Simulation summary

trigonal MgSr$_2$H$_6$ (No. 164) was studied in DFT (r2SCAN), where its shear modulus equals 39 GPa and its modulus of elasticity equals 92 GPa.

monoclinic Ni$_{19}$Y$_3$B$_{10}$ (No. 12) was studied in DFT (r2SCAN), where its shear modulus equals 87 GPa and its modulus of elasticity equals 231 GPa.

Bi2SbTe3 (P-3m1) was studied in DFT (r2SCAN), where its shear modulus equals 15 GPa and its modulus of elasticity equals 36 GPa.

monoclinic NbTa$_2$S$_6$ (No. 12) was studied in DFT (r2SCAN), where its shear modulus equals 21 GPa and its modulus of elasticity equals 52 GPa.